PBEsol+DMFT run on W2MoCrN4 in P-62m finished: long-time d-shell moment in the paramagnet (maximum over sites) = 0.714 μB, highest instantaneous on-site magnetic moment of the d electrons = 2.035 μB, quasiparticle mass enhancement = 1.353
HSE run on BaCuBiSe3 in P21/m, (010) surface, 4.2 Å film finished: calculated minimum direct band gap = 2.310 eV
GGA-PBEsol run on nickel cobalt sulfide in Fd-3m, no. 227, neutral Vac_S, 28-atom host supercell, chemical potentials taken from the elemental phases finished: ΔE_f = 2.8 eV
GGA-PBEsol run on Zr3Nb2MoN6 in P-6m2, V substituting for Nb, 1 in 8 finished: energy of substitution = 0.8 eV